DFT results

## manganese-doped ZrO$_{2}$ in the polar Pca2_1 phase, Mn on 9.38% of cation sites with compensating V_O on 4.69% of O sites, zero pressure, one Zr$_{29}$Mn$_{3}$O$_{61}$ SQS
PBEsol results
remark: a more distorted form of the stress-free polar phase is lower
⟨ε^S⟩, static relative permittivity: 28.0
static dielectric constant for E ∥ a (long axis), clamped cell: 23.2
κ along b (static, fixed strain): 27.8
static k value along the polar c axis at fixed strain: 33.1

## Si (silicon), Tc at a substitutional site (TcSi), most stable geometry for each charge state
HSE06 results
remark: a charge isn't stable at this strain
charge transition level ε(+1/0) relative to the VBM at -2% biaxial strain in the (001) plane, most favorable defect orientation: -0.128 eV
charge transition level ε(+1/0) relative to the VBM at +2% biaxial strain in the (001) plane, most favorable defect orientation: -0.124 eV
(+1/0) charge transition level above the VBM at -1% strain under uniaxial stress along [110], most favorable defect orientation: -0.062 eV
(+1/0) charge transition level above the VBM at +1% strain under uniaxial stress along [110], most favorable defect orientation: -0.009 eV

## amorphous oxide of In and Ga in the atomic ratio 1:1, O atom (of a hydroxyl; neighbours In at 2.18 Å (which has 6 O), In at 2.19 Å (6 O); H at 0.981 Å; 0.98 Å from the defect) at interstitial H (charge +1; as a hydroxyl; nearest metals In at 2.7 Å, In at 2.7 Å, In at 2.7 Å, Ga at 3.0 Å and In at 3.3 Å), convolved with a 1 eV broadening function, energies calibrated on the observed peak of ZnO
r2SCAN with half a core hole results
remark: such values missed their lab check; a learned potential made the glass
photon energy at which the O K-edge absorption cross section first reaches 0.25 Mb: 532.92 eV
O K-edge XAS centroid (528–548 eV): 539.96 eV
photon energy of the 1st of 2 absorption maxima at the oxygen K edge: 534.4 eV
position of the 2nd of 2 oxygen K-edge absorption peaks: 540.1 eV

## single gas-phase pair of neutral Mo and Os atoms, different orbitals for different spins, lowest state found
scalar-relativistic LDA results
remark: unlike r2SCAN's
excess of α over β electrons at an interatomic distance of 0.6 Å: 2
excess of α over β electrons at an interatomic distance of 1.2 Å: 2

## amorphous SiO2 with 4.1 OH per nm², reaction O-H* + Hf(MeCp)2Me2 → O-Hf(MeCp)2Me* + CH4 (Hf(MeCp)2Me2 = dimethylbis(methylcyclopentadienyl)hafnium), 1.45 nm² cell, gas at 10 Pa
transition-state theory on rev-vdW-DF2//r2SCAN+rVV10 results
remark: this method missed its lab check on sticking probabilities; one patch of a glass that a learned potential made; the slab has a lower form
Arrhenius activation energy of the reaction from the adsorbed state at 250 °C: 0.42 eV
log10[k(250 °C)/s⁻¹] for the adsorbed precursor state reacting: 7.1
log10(k_−1/s⁻¹) for the reverse step at 250 °C: -9.8
log10 of the probability of reaction per gas-surface collision at 250 °C: -2.3

## TiSi2 [Fddd], C54 structure, axes b < a < c, in compression along [010], other stresses relaxed
PBEsol results
compressive Cauchy stress at a compressive strain of 12%: 47.7 GPa

## peroxide defect formed by hole self-trapping (charge state +2) in low-density a-InGaZnO$_{4}$ (5.24 g/cm³), on atoms no more than a few Å from an O site at the VB top that originally had one Ga–O bond of 1.81 Å and Zn–O bonds of 1.93 and 1.95 Å
DD-PBE0 results
remark: a learned potential made the glass; not checked against measurements, and a related check on crystals missed; one site in one model
(+2/0) charge transition level below the CBM: 2.56 eV
(+2/0) charge transition level above the VBM: 1.18 eV

## 4H-silicon carbide, H–Cl defect pair ($\mathrm{H_{i}}$–$\mathrm{Cl_{C}}$), 4H polytype, charge 0, Cs symmetry, local vibrational mode: the highest of 3, mainly a stretch of Si-H
r²SCAN results
single-mode anharmonic fundamental ν$_{01}$: 2185 cm⁻¹
anharmonic wavenumber of the first overtone: 4321 cm⁻¹
anharmonic fundamental frequency with H replaced by D: 1575 cm⁻¹
frequency ratio r = ω_H/ω$_{D}$ including anharmonicity: 1.388
anharmonic frequency shift relative to the harmonic value: -2.3 %

## decomposition of adsorbed CCHCHCHCH(C)O to adsorbed CHCHCHC and adsorbed CCHO on the Ru(10$\bar{1}$1) surface
RPBE//rev-vdW-DF2 results
remark: not checked against measurements
reaction energy at infinite separation of the adsorbed species: -0.86 eV

## reaction [RuO$_{2}$(H$_{2}$O)$_{4}$]²⁺ ⇌ [RuO$_{2}$(OH)(H$_{2}$O)$_{2}$]⁺ + H$_{2}$O + H⁺ in aqueous solution
r2SCAN-D4/SMD//B3LYP-D4 with 12 explicit outer waters results
remark: the same calculation in ωB97M-V/SMD missed its lab check; the method's mean absolute error on like measurements is 2.6 log units; a closed shell was kept, though an open one is lower
acid ionization constant (pK_a) at 25 °C: -5.4

## reaction Ni(CH2CHCH2)(Cp)* → Ni(CH2CCH2)(Cp)* + H* on Ni-terminated δ-Ni2Si(100) (axes b < a < c)
harmonic transition-state theory on rev-vdW-DF2 results
remark: this method missed its lab check on barriers; the barrier may be too low, as DFT didn't follow the whole path; DFT didn't follow the whole path
log10 of the forward rate constant in s⁻¹ at 200 °C: -1.0
log10 of the forward rate constant in s⁻¹ at 300 °C: 1.5
log10 of the forward rate constant in s⁻¹ at 400 °C: 3.3
log10 of the reverse reaction rate per site in s⁻¹ at unit coverages and 300 °C: 3.4
log₁₀ of the surface reaction probability per collision from the gas phase at 300 °C: 0.0

## reaction of MoF$_{6}$ with H$_{2}$O$_{2}$ to form Mo(OOH)F$_{5}$ and HF in the gas phase
ωB97M-V//ωB97X-D3(BJ) results
remark: this method missed its lab check on transition metals' reaction enthalpies
enthalpy change of the reaction at 298 K: 5.9 kJ mol⁻¹
ΔG$_{rxn}$ (100 °C, 1 bar): 9.6 kJ mol⁻¹
ΔG$_{rxn}$ (200 °C, 1 bar): 10.5 kJ mol⁻¹
ΔG$_{rxn}$ (300 °C, 1 bar): 11.2 kJ mol⁻¹
ΔG$_{rxn}$ (400 °C, 1 bar): 11.9 kJ mol⁻¹

## intermediate of the gas-phase ligand exchange Ru(EtCp)2 + AlH3 → RuH(EtCp) + AlH2(EtCp), 2S+1 = 1, both reactant-side and product-side bonds present
ωB97X-D3(BJ) results
molar entropy at 298 K and 1 bar referenced to the isolated reactants: -155.7 J/(mol K)
internuclear distance R(Ru–Al) of the additional bond between the two reactant fragments: 2.39 angstrom
Mayer bond index of the additional Ru–Al bond joining the two reactants: 0.56
internuclear distance R(Ru–H) of the additional bond between the two reactant fragments: 1.69 angstrom
Mayer bond index of the additional Ru–H bond joining the two reactants: 0.45
Hirshfeld fragment charge (first reactant): 0.01 e

## (100) surface of HfF$_{4}$, reaction Hf* + 4 F* + 4 SiH4(g) → Hf vacancy + HfH4(g) + 4 SiH3F(g) at a top Hf atom (originally bonded to 6 F), 1.52 nm² surface cell
r2SCAN+rVV10 results
remark: this method missed its lab check on which materials etch
overall ΔE per removed atom: 8.65 eV

## freestanding ZrO$_{2}$ membrane with (100) faces and 6 cation layers, derived from the polar oIII polymorph (Pca2_1), polarization axis c, +3% applied biaxial strain, adsorbate-free
r2SCAN+rVV10 results
remark: not checked against measurements; it may have no barrier to the lower form; only metastable
avg. bond length (cation layer no. 1 from the higher-vacuum-level surface): 2.056 angstrom
avg. bond length (cation layer no. 2 from the higher-vacuum-level surface): 2.121 angstrom
avg. bond length (cation layer no. 3 from the higher-vacuum-level surface): 2.157 angstrom
avg. bond length (cation layer no. 4 from the higher-vacuum-level surface): 2.168 angstrom
avg. bond length (cation layer no. 5 from the higher-vacuum-level surface): 2.155 angstrom
avg. bond length (cation layer no. 6 from the higher-vacuum-level surface): 2.066 angstrom

## single H2O inserted into amorphous In-Ga-Zn oxide (1:3:6 cation ratio) as an intact molecule or an OH pair, at a site beside a void where it rests at charge 0 as two hydroxyls, with O bonded to Ga at 1.93 Å, Zn at 2.18 Å, In at 2.28 Å, and O bonded to Zn at 2.00 Å, Zn at 2.08 Å, Ga at 2.12 Å, Fermi level at the conduction band minimum, against water vapour
r²SCAN results
remark: a learned potential made the glass; not checked against measurements, and a related check on crystals missed; without dispersion; one site in one model
formation energy at charge 0: -0.95 eV

## NiAl (CsCl structure) Σ3 (111)[1$\bar{1}$0] STGB containing interstitial O, boundary loaded with 1.76 solute atoms per nm²
r²SCAN results
smallest distance between an oxygen atom and any aluminum atom: 1.86 angstrom
smallest distance between an oxygen atom and any nickel atom: 2.02 angstrom
Bader charge q$_{B}$ of the O impurity: -1.66 e
segregation-induced normal expansion of the grain boundary, relative to the undecorated boundary: 0.05 angstrom

## (10$\bar{1}$0) surface of fluorinated wurtzite-type ZnO, 11.9 F atoms/nm², ligand transfer F* + Al(CH3)3 → CH3* + AlF(CH3)2, which hands CH3 to a top Zn atom (originally bonded to 4 F and 1 O; already with 1 CH3 in place of as many F; already 4.5 Å from its original site), 1.34 nm² surface cell
HSE06-D3(BJ)//r2SCAN+rVV10 results
remark: not checked against measurements; the surface is metastable, as it has a lower form
adsorption energy of the unreacted molecule (negative = exothermic): -1.93 eV
reaction energy from the separated reactants to the separated products: -0.40 eV
energy of the adsorbed product state with respect to the separated reactants: -1.10 eV
E$_{des}$(product): 0.70 eV

## pristine (110) facet of W, ordered monolayer of the thiol C2H6S (R-SH → RS* + ½ H2, R = ethyl), areal density 3.54 nm⁻², 1-molecule supercell
optB88-vdW on rev-vdW-DF2 geometries results
remark: not checked against measurements; noisy by about 0.05 eV
Φ$_{bare}$: 5.05 eV

## InP (indium phosphide), substitutional Li impurity at the In site (LiIn), most stable geometry for each charge state
r²SCAN results
relaxation volume (charge state -2, electron reservoir at the VBM): -8.4 Å3
relaxation volume for q = -2, E$_{F}$ at the CBM: -35.8 Å3
strain derivative of the defect formation energy, dE_f/dε, for biaxial tension in the (001) plane, q = -2, E$_{F}$ at the VBM: 33 meV/%
dE_f/dε (uniaxial stress ∥ [110], tensile ε > 0, q = -2, E$_{F}$ = E$_{VBM}$): 16 meV/%

## am-Ga$_{2}$O$_{3}$, O atom (neighbours Ga at 1.86 Å (which has 5 O), Ga at 1.89 Å (4 O), Ga at 1.91 Å (5 O); 2.31 Å from the defect) at an O vacancy (charge +2; the missing O was bonded to 4 Ga; nearest metals Ga at 1.9 Å, Ga at 2.1 Å, Ga at 2.4 Å, Ga at 2.6 Å and Ga at 3.1 Å), convolved with a 1 eV broadening function, energies calibrated on the observed peak of ZnO
LAK with a full core hole on r2SCAN geometries results
remark: not checked against measurements; a learned potential made the glass
O K-edge peak absorption cross section (single peak): 1.37 Mb

## clean RuAl(110), surface Al atom (bonded to 6 Ru and 3 Al, and to 2 C and Ru of the adsorbate; 0.1 Å below the adsorbate-free surface's top heavy atom) beside intact adsorbed tricarbonyl(2,3-dimethylbutadiene)ruthenium, at a coverage of 1.00/nm²
RPBE ΔSCF on r2SCAN+rVV10 geometries results
remark: its lab check passed, but had no case like this; at best metastable, as a reacted form is lower
ΔBE(Al 2p3/2) vs. the substrate peak: 0.73 eV

## single gas-phase pair of neutral Ru and La atoms, lowest state found, classical two-body scattering using the repulsive portion of V(R), COM collision energy
scalar-relativistic PBE0 results
remark: not checked against measurements
MTCS at 100 eV: 4.94 Å²
MTCS at 300 eV: 3.39 Å²
MTCS at 1000 eV: 1.97 Å²
MTCS at 3000 eV: 1.07 Å²

## monoclinic (P21/c) ZrO2 with Ca on 3.12% of the cation sites and Mo on 3.12% of the cation sites, stress-free, one quasi-random Zr30CaMoO64 cell
r2SCAN+rVV10 results
mean BEC of Ca: 2.56 e
mean BEC of Zr: 5.32 e
mean BEC of Mo: 6.45 e
mean BEC of O: -2.64 e